DFT results

Task: estimate the r²SCAN result for NbBiO₄ (Cmcm).
Answer: ΔHf -2.26 eV atom⁻¹

Task: estimate the r²SCAN result for ThLaC₂ (R-3m).
Answer: average volume per atom 19.4 Å³ per atom

Q: What does r²SCAN give for LiTh2N3 (P-3m1)?
A: The calculated direct band gap is 1.94 eV.

Task: estimate the r²SCAN result for TaTh₂AlO₈ (P2).
Answer: total magnetic moment per atom 0.00 μ_B/atom

In the lab, MgIn2S4 (spinel, Fd-3m) shows a density of 4.132 g/cm³ (X-ray density).
Q: What does r²SCAN give for MgIn2S4 (P4122)?
A: The calculated density is 4.07 g cm⁻³, the decomposition energy ΔEd (compound minus competing phases) is -7 meV/atom and the atomization energy per atom is 3.66 eV atom⁻¹.

Task: estimate the r²SCAN result for PbFCl-type LaSF.
Answer: bulk elastic modulus 99 GPa

Task: estimate the r²SCAN result for LiB (P6₃/mmc).
Answer: total magnetic moment per atom 0.00 μ_B/atom

Task: estimate the r²SCAN+rVV10, averaged at 300 K result for Ag₃KS₂ (P-3m1).
Answer: mean hole effective mass mh* 0.66 m₀

Task: estimate the PBEsol result for ThYB₂N₂ (Amm2).
Answer: resistivity of a square wire of width 8 nm at 300 K 15.4 μΩ cm

Task: estimate the r²SCAN, for the best-conducting or the mean polarisation result for PtSrN (P4/mmm).
Answer: threshold energy for interband transitions to give ε″ = 1 (most conductive or averaged polarisation) 0.77 eV and energy of the lowest-lying plasmon mode for the most conducting or the mean polarization 3.97 eV

Task: estimate the r²SCAN, harmonic result for half-Heusler HfCoSb (F-43m) (element: Sb).
Answer: 1D u_rms(Sb) at 298 K (r2SCAN) 0.06 Å

Q: What does AMSET in r²SCAN with spin-orbit coupling give for Cd2SiO4 (Fddd) (temperature: 300, carriers: electrons, doping: 19)?
A: The thermoelectric power from AMSET for 10¹⁹ electrons/cm³ at 300 K is -143 μV K⁻¹.